r2SCAN gives Al2AuTi3 in Cmmm an unscreened plasma frequency of 3.32 eV, a root mean square (RMS) electron velocity on the Fermi surface of 3.53 ×10⁵ m/s, a resistivity–mean free path product (ρλ) of 17.9 ×10⁻¹⁶ Ω m², an ω_p,min of 1.87 eV, a largest intraband plasma frequency of 4.18 eV and a resistivity–mean free path product along the best axis of 11.2 ×10⁻¹⁶ Ω m².
r2SCAN gives CoIrPt6 in I4/mmm an unscreened plasma frequency of 4.55 eV, a root mean square (RMS) electron velocity on the Fermi surface of 3.96 ×10⁵ m/s, a resistivity–mean free path product (ρλ) of 10.4 ×10⁻¹⁶ Ω m², an ω_p,min of 2.43 eV, a largest intraband plasma frequency of 5.30 eV and a resistivity–mean free path product along the best axis of 7.90 ×10⁻¹⁶ Ω m².
r2SCAN gives Cd4EuBa in P6/mmm an unscreened plasma frequency of 2.40 eV, a root mean square (RMS) electron velocity on the Fermi surface of 3.24 ×10⁵ m/s, a resistivity–mean free path product (ρλ) of 31.3 ×10⁻¹⁶ Ω m², an ω_p,min of 2.18 eV, a largest intraband plasma frequency of 2.51 eV and a resistivity–mean free path product along the best axis of 29.9 ×10⁻¹⁶ Ω m².
r2SCAN gives Cu3Te2S in Cmcm an unscreened plasma frequency of 3.02 eV, a root mean square (RMS) electron velocity on the Fermi surface of 4.87 ×10⁵ m/s, a resistivity–mean free path product (ρλ) of 27.2 ×10⁻¹⁶ Ω m², an ω_p,min of 1.65 eV, a largest intraband plasma frequency of 4.04 eV and a resistivity–mean free path product along the best axis of 15.7 ×10⁻¹⁶ Ω m².
r2SCAN predicts that Al2ZrSi in I-4m2 has an unscreened plasma frequency of 2.73 eV, a root mean square (RMS) electron velocity on the Fermi surface of 4.71 ×10⁵ m/s, a resistivity–mean free path product (ρλ) of 34.3 ×10⁻¹⁶ Ω m², an ω_p,min of 2.13 eV, a largest intraband plasma frequency of 2.98 eV and a resistivity–mean free path product along the best axis of 30.5 ×10⁻¹⁶ Ω m².
r2SCAN gives CeLa3O4Se3 in Amm2 an unscreened plasma frequency of 0.53 eV, a root mean square (RMS) electron velocity on the Fermi surface of 1.59 ×10⁵ m/s, a resistivity–mean free path product (ρλ) of 481 ×10⁻¹⁶ Ω m², an ω_p,min of 0.14 eV, a largest intraband plasma frequency of 0.89 eV and a resistivity–mean free path product along the best axis of 200 ×10⁻¹⁶ Ω m².
r2SCAN gives AuPtSc2 in Fm-3m an unscreened plasma frequency of 6.22 eV, a root mean square (RMS) electron velocity on the Fermi surface of 6.76 ×10⁵ m/s and a resistivity–mean free path product (ρλ) of 8.83 ×10⁻¹⁶ Ω m².
r2SCAN gives Y4As2PSe in P2/m an unscreened plasma frequency of 3.95 eV, a root mean square (RMS) electron velocity on the Fermi surface of 8.31 ×10⁵ m/s, a resistivity–mean free path product (ρλ) of 26.4 ×10⁻¹⁶ Ω m², an ω_p,min of 3.90 eV, a largest intraband plasma frequency of 4.00 eV and a resistivity–mean free path product along the best axis of 26.0 ×10⁻¹⁶ Ω m².
r2SCAN predicts that IrRhSr in Imma has an unscreened plasma frequency of 3.94 eV, a root mean square (RMS) electron velocity on the Fermi surface of 3.50 ×10⁵ m/s, a resistivity–mean free path product (ρλ) of 13.3 ×10⁻¹⁶ Ω m², an ω_p,min of 3.52 eV, a largest intraband plasma frequency of 4.53 eV and a resistivity–mean free path product along the best axis of 9.97 ×10⁻¹⁶ Ω m².
r2SCAN predicts that Pt2RuNb in P4/mmm has an unscreened plasma frequency of 4.81 eV, a root mean square (RMS) electron velocity on the Fermi surface of 4.48 ×10⁵ m/s, a resistivity–mean free path product (ρλ) of 10.6 ×10⁻¹⁶ Ω m², an ω_p,min of 4.36 eV, a largest intraband plasma frequency of 5.58 eV and a resistivity–mean free path product along the best axis of 7.88 ×10⁻¹⁶ Ω m².
r2SCAN gives MoCo3Al2 in P4/mmm an unscreened plasma frequency of 4.04 eV, a root mean square (RMS) electron velocity on the Fermi surface of 4.71 ×10⁵ m/s, a resistivity–mean free path product (ρλ) of 15.3 ×10⁻¹⁶ Ω m², an ω_p,min of 3.12 eV, a largest intraband plasma frequency of 4.43 eV and a resistivity–mean free path product along the best axis of 13.1 ×10⁻¹⁶ Ω m².
r2SCAN gives InMgScY in F-43m an unscreened plasma frequency of 2.72 eV, a root mean square (RMS) electron velocity on the Fermi surface of 3.24 ×10⁵ m/s and a resistivity–mean free path product (ρλ) of 22.5 ×10⁻¹⁶ Ω m².
r2SCAN predicts that Zn2Ga6Sn in C2/m has an unscreened plasma frequency of 7.49 eV, a root mean square (RMS) electron velocity on the Fermi surface of 10.8 ×10⁵ m/s, a resistivity–mean free path product (ρλ) of 10.1 ×10⁻¹⁶ Ω m², an ω_p,min of 7.21 eV, a largest intraband plasma frequency of 7.77 eV and a resistivity–mean free path product along the best axis of 9.33 ×10⁻¹⁶ Ω m².
r2SCAN predicts that Rh3MnCa2As4 in P-4m2 has an unscreened plasma frequency of 2.85 eV, a root mean square (RMS) electron velocity on the Fermi surface of 3.03 ×10⁵ m/s, a resistivity–mean free path product (ρλ) of 21.4 ×10⁻¹⁶ Ω m², an ω_p,min of 1.71 eV, a largest intraband plasma frequency of 3.27 eV and a resistivity–mean free path product along the best axis of 17.0 ×10⁻¹⁶ Ω m².
r2SCAN gives CuTh2C2 in I4/mmm an unscreened plasma frequency of 3.68 eV, a root mean square (RMS) electron velocity on the Fermi surface of 4.34 ×10⁵ m/s, a resistivity–mean free path product (ρλ) of 18.1 ×10⁻¹⁶ Ω m², an ω_p,min of 3.42 eV, a largest intraband plasma frequency of 3.80 eV and a resistivity–mean free path product along the best axis of 17.7 ×10⁻¹⁶ Ω m².
r2SCAN predicts that Hf3TiSi4 in Pm has an unscreened plasma frequency of 2.67 eV, a root mean square (RMS) electron velocity on the Fermi surface of 4.67 ×10⁵ m/s, a resistivity–mean free path product (ρλ) of 33.2 ×10⁻¹⁶ Ω m², an ω_p,min of 2.58 eV, a largest intraband plasma frequency of 2.75 eV and a resistivity–mean free path product along the best axis of 30.5 ×10⁻¹⁶ Ω m².
r2SCAN predicts that La2Al in P-62m has an unscreened plasma frequency of 1.79 eV, a root mean square (RMS) electron velocity on the Fermi surface of 2.32 ×10⁵ m/s, a resistivity–mean free path product (ρλ) of 38.9 ×10⁻¹⁶ Ω m², an ω_p,min of 1.43 eV, a largest intraband plasma frequency of 2.35 eV and a resistivity–mean free path product along the best axis of 22.6 ×10⁻¹⁶ Ω m².
r2SCAN gives Pd14AgSe in Amm2 an unscreened plasma frequency of 2.82 eV, a root mean square (RMS) electron velocity on the Fermi surface of 2.01 ×10⁵ m/s, a resistivity–mean free path product (ρλ) of 14.6 ×10⁻¹⁶ Ω m², an ω_p,min of 2.26 eV, a largest intraband plasma frequency of 3.13 eV and a resistivity–mean free path product along the best axis of 11.6 ×10⁻¹⁶ Ω m².
r2SCAN predicts that Ga4Au3Cu4 in P1 has an unscreened plasma frequency of 5.94 eV, a root mean square (RMS) electron velocity on the Fermi surface of 8.67 ×10⁵ m/s, a resistivity–mean free path product (ρλ) of 13.0 ×10⁻¹⁶ Ω m², an ω_p,min of 5.16 eV, a largest intraband plasma frequency of 6.64 eV and a resistivity–mean free path product along the best axis of 10.5 ×10⁻¹⁶ Ω m².
r2SCAN+rVV10 gives MnAg5Cl12 in C2/m an unscreened plasma frequency of 0.24 eV, a root mean square (RMS) electron velocity on the Fermi surface of 0.75 ×10⁵ m/s, a resistivity–mean free path product (ρλ) of 688 ×10⁻¹⁶ Ω m², an ω_p,min of 0.13 eV, a largest intraband plasma frequency of 0.32 eV and a resistivity–mean free path product along the best axis of 420 ×10⁻¹⁶ Ω m².
r2SCAN predicts that Zr3Rh5 in Cmcm has an unscreened plasma frequency of 2.74 eV, a root mean square (RMS) electron velocity on the Fermi surface of 3.66 ×10⁵ m/s, a resistivity–mean free path product (ρλ) of 25.7 ×10⁻¹⁶ Ω m², an ω_p,min of 2.62 eV, a largest intraband plasma frequency of 2.91 eV and a resistivity–mean free path product along the best axis of 22.3 ×10⁻¹⁶ Ω m².
r2SCAN gives CuRh2Ta in P4/mmm an unscreened plasma frequency of 3.39 eV, a root mean square (RMS) electron velocity on the Fermi surface of 6.57 ×10⁵ m/s, a resistivity–mean free path product (ρλ) of 30.0 ×10⁻¹⁶ Ω m², an ω_p,min of 3.14 eV, a largest intraband plasma frequency of 3.51 eV and a resistivity–mean free path product along the best axis of 28.5 ×10⁻¹⁶ Ω m².
r2SCAN gives GaAu2BaSi in P4/nmm an unscreened plasma frequency of 4.89 eV, a root mean square (RMS) electron velocity on the Fermi surface of 6.58 ×10⁵ m/s, a resistivity–mean free path product (ρλ) of 14.4 ×10⁻¹⁶ Ω m², an ω_p,min of 4.25 eV, a largest intraband plasma frequency of 5.18 eV and a resistivity–mean free path product along the best axis of 12.2 ×10⁻¹⁶ Ω m².
r2SCAN predicts that Ac2Fe2Si2C in C2/m has an unscreened plasma frequency of 0.93 eV, a root mean square (RMS) electron velocity on the Fermi surface of 2.25 ×10⁵ m/s, a resistivity–mean free path product (ρλ) of 140 ×10⁻¹⁶ Ω m², an ω_p,min of 0.78 eV, a largest intraband plasma frequency of 1.03 eV and a resistivity–mean free path product along the best axis of 113 ×10⁻¹⁶ Ω m².
r2SCAN+rVV10 predicts that PtTa2S6 in C2/m has an unscreened plasma frequency of 1.78 eV, a root mean square (RMS) electron velocity on the Fermi surface of 4.32 ×10⁵ m/s, a resistivity–mean free path product (ρλ) of 72.3 ×10⁻¹⁶ Ω m², an ω_p,min of 0.20 eV, a largest intraband plasma frequency of 2.94 eV and a resistivity–mean free path product along the best axis of 27.3 ×10⁻¹⁶ Ω m².
r2SCAN+rVV10 predicts that ZnYTe2 in Amm2 has an unscreened plasma frequency of 4.15 eV, a root mean square (RMS) electron velocity on the Fermi surface of 9.48 ×10⁵ m/s, a resistivity–mean free path product (ρλ) of 27.2 ×10⁻¹⁶ Ω m², an ω_p,min of 1.06 eV, a largest intraband plasma frequency of 5.24 eV and a resistivity–mean free path product along the best axis of 17.2 ×10⁻¹⁶ Ω m².
r2SCAN gives AuPtRhHf in I-4m2 an unscreened plasma frequency of 4.78 eV, a root mean square (RMS) electron velocity on the Fermi surface of 6.20 ×10⁵ m/s, a resistivity–mean free path product (ρλ) of 14.2 ×10⁻¹⁶ Ω m², an ω_p,min of 4.33 eV, a largest intraband plasma frequency of 5.58 eV and a resistivity–mean free path product along the best axis of 10.9 ×10⁻¹⁶ Ω m².
r2SCAN gives AlPd2Y6 in Immm an unscreened plasma frequency of 1.56 eV, a root mean square (RMS) electron velocity on the Fermi surface of 1.90 ×10⁵ m/s, a resistivity–mean free path product (ρλ) of 42.0 ×10⁻¹⁶ Ω m², an ω_p,min of 1.36 eV, a largest intraband plasma frequency of 1.75 eV and a resistivity–mean free path product along the best axis of 34.1 ×10⁻¹⁶ Ω m².
r2SCAN predicts that RhTh in Cmcm has an unscreened plasma frequency of 5.42 eV, a root mean square (RMS) electron velocity on the Fermi surface of 6.57 ×10⁵ m/s, a resistivity–mean free path product (ρλ) of 11.6 ×10⁻¹⁶ Ω m², an ω_p,min of 4.49 eV, a largest intraband plasma frequency of 6.16 eV and a resistivity–mean free path product along the best axis of 9.08 ×10⁻¹⁶ Ω m².
r2SCAN predicts that Ir3BaGe2 in P6/mmm has an unscreened plasma frequency of 5.03 eV, a root mean square (RMS) electron velocity on the Fermi surface of 7.47 ×10⁵ m/s, a resistivity–mean free path product (ρλ) of 16.1 ×10⁻¹⁶ Ω m², an ω_p,min of 2.87 eV, a largest intraband plasma frequency of 7.71 eV and a resistivity–mean free path product along the best axis of 7.60 ×10⁻¹⁶ Ω m².
r2SCAN predicts that V6GeAs in Pm-3 has an unscreened plasma frequency of 3.18 eV, a root mean square (RMS) electron velocity on the Fermi surface of 2.29 ×10⁵ m/s and a resistivity–mean free path product (ρλ) of 12.4 ×10⁻¹⁶ Ω m².
r2SCAN predicts that Ir2EuBa3O9 in C2/c has an unscreened plasma frequency of 0.50 eV, a root mean square (RMS) electron velocity on the Fermi surface of 0.82 ×10⁵ m/s, a resistivity–mean free path product (ρλ) of 177 ×10⁻¹⁶ Ω m², an ω_p,min of 0.40 eV, a largest intraband plasma frequency of 0.60 eV and a resistivity–mean free path product along the best axis of 129 ×10⁻¹⁶ Ω m².